DFT results

According to DFT (PBEsol), ScYCTe (P6₃mc, No. 186) has an electronic DOS in a window of about ±0.2 eV centered on the Fermi energy of 0.275 states/eV per atom, a polycrystalline shear modulus in the Voigt-Reuss-Hill approximation of 58.45 GPa, an E_VRH of 146.7 GPa, an elastic stiffness constant C11 of 159.6 GPa, an elastic stiffness constant C12 of 56.63 GPa and an elastic stiffness constant C13 of 72.09 GPa. According to DFT (PBEsol), Pt3CuGe6 (R-3m) has an electronic DOS in a window of about ±0.2 eV centered on the Fermi energy of 0.341 states/eV per atom. According to HISS, HfIrPd (Cmcm) has an electronic DOS in a window of about ±0.2 eV centered on the Fermi energy of 0.380 states/eV per atom. According to DFT (r2SCAN), Pd2Cu2Ag3 (Cm) (+3% biaxial strain in the (010) plane) has an electronic DOS in a window of about ±0.2 eV centered on the Fermi energy of 0.285 states/eV per atom, a strain energy per atom of 2.731 meV atom⁻¹ and an average of the two in-plane principal stresses (tension taken as positive) of 0.750 GPa. According to hybrid DFT (HSE06), Ag7Tl (Fm-3m) (remark: doubtful: the k-mesh, or the interpolation on it, may be too coarse) has an electronic DOS in a window of about ±0.2 eV centered on the Fermi energy of 0.176 states/eV per atom. At the DFT (PBEsol) level, SbSO (I4/mmm) (at 4 GPa) shows an electronic DOS in a window of about ±0.2 eV centered on the Fermi energy of 0.106 states/eV per atom. According to DFT-LDA, ordered Hf₀.₂₅Zr₀.₇₅N (C2/m, No. 12) (+0.75% strain applied along the [100] axis) has an electronic DOS in a window of about ±0.2 eV centered on the Fermi energy of 0.315 states/eV per atom. At the v2-sregTM level, In₄NAs₃ (P3m1, No. 156) (+1% strain applied along the [0001] axis) shows an electronic DOS in a window of about ±0.2 eV centered on the Fermi energy of 0.091 states/eV per atom. At the WC level, In₃Sb₂As (I4/mmm, No. 139) shows an electronic DOS in a window of about ±0.2 eV centered on the Fermi energy of 0.578 states/eV per atom. At the DFT (PBEsol) level, epsilon-Ti2N (P42/mnm) (+4.5% shear strain between [110] and [001]) shows an electronic DOS in a window of about ±0.2 eV centered on the Fermi energy of 0.481 states/eV per atom, a strain energy per atom of 11.38 meV atom⁻¹ and a σ_shear of 6.686 GPa. At the DFT (r2SCAN) level, CrTi₂N (R3m, No. 160) shows an electronic DOS in a window of about ±0.2 eV centered on the Fermi energy of 0.772 states/eV per atom, a Fermi-surface average of vF of 2.519 10⁵ m/s, a spin polarisation near the Fermi level of 27.76 % and a largest atomic spin magnetic moment of 3.144 μ_B. At the OFR2 level, Pb2MgZnS4 (Pmmm) shows an electronic DOS in a window of about ±0.2 eV centered on the Fermi energy of 0.137 states/eV per atom. According to hybrid DFT (HSE06), Fe5AlSi4 (P4/mmm) has an electronic DOS in a window of about ±0.2 eV centered on the Fermi energy of 0.121 states/eV per atom. At the hybrid DFT (HSE06) level, NiCaSi₂ (P6₃/mmc, No. 194) (+1% strain applied along the [0001] axis) shows an electronic DOS in a window of about ±0.2 eV centered on the Fermi energy of 0.247 states/eV per atom, a strain energy per atom of 0.362 meV atom⁻¹ and a uniaxial stress (tension positive) of 0.953 GPa. At the SOGGA level, InAg₂CuY₄ (R-3m, No. 166) shows an electronic DOS in a window of about ±0.2 eV centered on the Fermi energy of 0.782 states/eV per atom. According to optPBE-vdW, Mn3FeHg2Al2 (Fmmm) (on the lattice of Mn3FeZn2Al2) has an electronic DOS in a window of about ±0.2 eV centered on the Fermi energy of 0.591 states/eV per atom, a spin polarisation near the Fermi level of -43.12 % and a largest atomic spin magnetic moment of 2.552 μ_B. According to DFT (r2SCAN), CuSrSi₂ (Cmcm, No. 63) has an electronic DOS in a window of about ±0.2 eV centered on the Fermi energy of 0.319 states/eV per atom. At the GAM level, YCa₃ (Cmmm, No. 65) (under an applied pressure of 6 GPa) shows an electronic DOS in a window of about ±0.2 eV centered on the Fermi energy of 1.591 states/eV per atom and a Fermi-surface average of vF of 1.741 10⁵ m/s. At the TPSS level, AuKRbBr₄ (Pmmm, No. 47) shows an electronic DOS in a window of about ±0.2 eV centered on the Fermi energy of 0.413 states/eV per atom. At the WC level, Pb₆Pt₂SrBa (Amm2, No. 38) (keeping the BaSrPt₂Sn₆ lattice) shows an electronic DOS in a window of about ±0.2 eV centered on the Fermi energy of 0.368 states/eV per atom. According to DFT-LDA, ZnAg₂IrSc₄ (R-3m, No. 166) has an electronic DOS in a window of about ±0.2 eV centered on the Fermi energy of 0.732 states/eV per atom. At the DFT (PBEsol) level, TaNbN2 (Imm2) shows an electronic DOS in a window of about ±0.2 eV centered on the Fermi energy of 0.082 states/eV per atom. At the rev-vdW-DF2+U level, La₃Si₂ (P4/mbm, No. 127) shows an electronic DOS in a window of about ±0.2 eV centered on the Fermi energy of 1.119 states/eV per atom. At the DFT (r2SCAN) level, SnNiPt₃Pd₃ (Amm2, No. 38) shows an electronic DOS in a window of about ±0.2 eV centered on the Fermi energy of 1.188 states/eV per atom. According to optB88-vdW, Co₇Hf₂ (C2/m, No. 12) has an electronic DOS in a window of about ±0.2 eV centered on the Fermi energy of 1.498 states/eV per atom, a spin polarisation near the Fermi level of -56.83 % and a largest atomic spin magnetic moment of 1.144 μ_B. According to vdW-DF3-opt1, ZnCu₄Hf (F-43m, No. 216) (-1.5% strain applied along the [110] axis) has an electronic DOS in a window of about ±0.2 eV centered on the Fermi energy of 0.198 states/eV per atom. According to GAM, PdCo2B (Cmcm) has an electronic DOS in a window of about ±0.2 eV centered on the Fermi energy of 0.858 states/eV per atom, a spin polarisation near the Fermi level of -57.73 % and a largest atomic spin magnetic moment of 1.510 μ_B. As measured, USeAs (P4/nmm) has an ordered moment of 1.5 μB (ZrSiS type, for U). According to DFT (r2SCAN), USeAs (P4/nmm, No. 129) has an electronic DOS in a window of about ±0.2 eV centered on the Fermi energy of 0.706 states/eV per atom, a spin polarisation near the Fermi level of 81.47 % and a largest atomic spin magnetic moment of 2.419 μ_B. According to DFT (r2SCAN), CuPd (R-3m, No. 166) has an electronic DOS in a window of about ±0.2 eV centered on the Fermi energy of 0.444 states/eV per atom and a Fermi-surface average of vF of 6.593 10⁵ m/s. According to DFT (r2SCAN), Y3SiC (Pm-3m) has an electronic DOS in a window of about ±0.2 eV centered on the Fermi energy of 0.419 states/eV per atom. At the DFT (PBEsol) level, Mn₂Sr₂OSe₂F₂ (I4/mmm, No. 139) (FM state) shows an electronic DOS in a window of about ±0.2 eV centered on the Fermi energy of 0.411 states/eV per atom, a spin polarisation near the Fermi level of -23.71 % and a largest atomic spin magnetic moment of 3.662 μ_B. At the vdW-DF2 level, AlRuZr₄C₂ (P-6m2, No. 187) (under an applied pressure of 12 GPa) shows an electronic DOS in a window of about ±0.2 eV centered on the Fermi energy of 0.598 states/eV per atom.